Computed values

Compound, Space group, Case, Method, Remark, Result
non-passivated (11-20) surface of 4H-SiC, -, "C atom (in C2H6ClSi; bonded to 3 H and Si; one of 2 alike) of reacted SiMe3Cl (split into C2H6ClSi (on C and Si) and CH3 (on Si)), at a coverage of 0.93/nm²", HSE06 ΔSCF on r²SCAN+rVV10 geometries, not checked against measurements; other products may be lower, C 1s XPS chemical shift vs. C bonded to 3 H and one Si in gas-phase TMCS -0.19 eV
GaP (F-43m) with Si on 1.56% of the Ga sites (3.9×10²⁰ cm⁻³), -, "periodic array of neutral dopants, at the undoped r2SCAN lattice, no spin-orbit coupling", r2SCAN meta-GGA, the same calculation in HSE06 missed its lab check, optical effective mass of the undoped host in the rigid-band approximation at the same electron concentration 0.396 m_0; unscreened plasma energy of the undoped host in the rigid-band approximation at the same electron concentration 1.16 eV
B1 magnesia, -, "Sn substitutional on Mg (SnMg), +1 charge state, total spin 1/2, nearly octahedral (Oh) symmetry", HSE06 hybrid DFT, this charge is never the stable one, total spin population on the Mg atoms 0.07 electrons; total spin population on the O atoms 0.60 electrons; total spin population on the Sn atoms 0.33 electrons
Ga2O3 in the amorphous state, -, "O atom (bonded to 3 Ga; 3.07 Å from the defect) at an O vacancy (charge 0; the missing O was bonded to 3 Ga; nearest metals Ga at 1.5 Å, Ga at 1.6 Å, Ga at 2.1 Å, Ga at 3.2 Å and Ga at 3.4 Å)", r2SCAN meta-GGA, such values missed their lab check; a learned potential made the glass, ¹⁷O C_Q 5.23 MHz; electric field gradient asymmetry parameter 0.10
GaSb, F-43m, "Fe on Ga's site at the Ga core of the 90° Shockley partial, Burgers vector 1/6⟨112⟩, line along ⟨110⟩, glide plane (111), core structure: glide set, with the double-period reconstruction, one defect per 17.3 Å of line", dielectric-dependent r²SCAN hybrid on r²SCAN geometries, "the same calculation in r2SCAN missed its lab check in Si; includes the potential of a charged line, which depends on the cell; an electronic state is unsure", "defect–dislocation binding energy for q = -1, positive for attraction 0.10 eV"
TaN (tantalum mononitride), P-62m, "Br in an interstitial position (Br_i), Br kicks out one N and occupies its site, Br2 partial pressure of 1 bar, neglecting compound formation", RPBE on rescaled r²SCAN geometries, "not checked against measurements; the small cell strains the interstitial, raising its energy", log10 of the equilibrium concentration of dissolved Br in atoms per host atom at 100 °C -128.1; log10 of the equilibrium concentration of dissolved Br in atoms per host atom at 400 °C -73.4; log10 of the equilibrium concentration of dissolved Br in atoms per host atom at 800 °C -48.0
LaF3(0001), -, "reaction La* + 3 F* + 3 CF3COOH(g) → La vacancy + La(CF3COO)3(g) + 3 HF(g) at a top La atom (originally bonded to 9 F), in-plane supercell area: 1.33 nm2", rev-vdW-DF2//r²SCAN+rVV10, r2SCAN+rVV10 missed its lab check on which materials etch, "overall reaction energy, normalised to the number of atoms removed 5.12 eV"
bare Cu(110), -, "ordered monolayer of the carboxylic acid C9H18O2 (R-COOH → RCOO* + ½ H2, R = octyl), 5.58 molecules per nm², 1 per cell", rev-vdW-DF2, -, number of gauche defects in the tails 0 per cell; average number of bonds anchoring the adsorbate to the surface 2 per molecule; average distance from the adsorbate's O to the surface Cu atoms it is bonded to 1.94 Å
hydroxylated (0001) surface of hexagonal La2O3 with 10.0 OH groups per nm², -, "reaction OH* + aniline → NHPh* + H2O (surface group's replacement), 1.20 nm² simulation cell", HSE06-D3(BJ)//r²SCAN+rVV10, not checked against measurements, "reaction energy from separated reactants to separated products, best site found 0.09 eV"
reaction [Hf(OH)4(H2O)2] + C8H6O4 ⇌ [Hf(C8H4O4)(OH)2(H2O)3] + H2O in aqueous solution, -, "ligand, in any protonation state: phthalate", ωB97M-V/C-PCM//B3LYP-D4 with no outer waters, "not checked against measurements, and ωB97M-V/SMD's mean absolute error on binding constants is 9.3 log units", log_10 K (25 °C) 7.5
baddeleyite (zirconium oxide), -, "F–Y complex (FO–YZr), energetically preferred configuration in each charge state", DD-r²SCAN, the supercell may bias an open shell's anisotropy; not checked against measurements, "formation energy shift per percent of tensile biaxial (001) strain, q = +1, at EF = EV -103 meV/%; first derivative of the defect formation energy with respect to tensile strain, [100] uniaxial stress, q = +1, Fermi level pinned at the top of the valence band -16 meV/%"
α-cristobalite SiO2(101) with 4.9 single silanols per nm², -, "band of the rock of CH3 bonded to N (mixed with the antisymmetric deformation of CH3 bonded to N; the highest in wavenumber of 3 such; 3 modes per cell) at the reacting site after the step La-O-H* + Hf(NMe2)4 → La-O-Hf(NMe2)3* + HNMe2 (earlier: LaCp3 binds at O-H and loses Cp as CpH, then H2O replaces the grafted group's Cp with OH, releasing CpH (twice)), 1.6 nm² cell", r²SCAN+rVV10, "not checked against measurements; other bonds also changed, which the equation doesn't show; the product may have lower forms", "integrated IR absorption intensity per cell, polarised along the surface normal 6.6 km/mol"
interstitial O near the interface of Al2O3 on Al0.25Ga0.75N(0001), -, "0.5 Å into the Al0.25Ga0.75N from interface 1, the Ga face, (0001), of Al0.25Ga0.75N against Al2O3, bonded to 1 Al + 3 Ga at charge +2, bonded to 1 Al + 2 Ga at charge -2", TASK, one site in one model; a metastable level in HSE06; includes a wider rearrangement of the stack; its depth differs with its charge; the same calculation in HSE06 missed its lab check, "ε(0/-1) − E_VBM, Al0.25Ga0.75N 2.44 eV"
"bare CoSi2(111), ending in a Si-Co-Si trilayer", -, "ordered monolayer of the carboxylic acid C9H18O2 (R-COOH → RCOO* + ½ H2, R = octyl), 2-molecule cell, 5.47 molecules/nm²", r²SCAN+rVV10 on rev-vdW-DF2 geometries, not checked against measurements; includes a rearrangement of the surface, reaction energy per molecule relative to the uncoated surface and gas-phase molecules (negative = favorable) -1.35 eV
RuAl (ruthenium monoaluminide), Pm-3m, "Mn_Al-O_i pair, CsCl-type structure, 108-site supercell", RPBE on rescaled r²SCAN geometries, not checked against measurements; the lone Mn would take another site where the host is poor in Ru, E_bind for the most energetically favourable geometry found (positive if bound) 0.026 eV
Ir, Fm-3m, "kink in the step along [1-10] on the (110) surface, unreconstructed, from the vicinal (10 11 -2) surface with kinks 10.8 Å apart and terraces 10.1 Å wide, for the Ir atom with 10 neighbours within 3.25 Å", DFT (PBEsol), -, atomic shift from the bulk-truncated position perpendicular to the vicinal plane (positive toward the vacuum) 0.02 Å; mean bond strain with respect to the bulk crystal -0.5 %; centroid of the occupied d-projected DOS with respect to EF -3.43 eV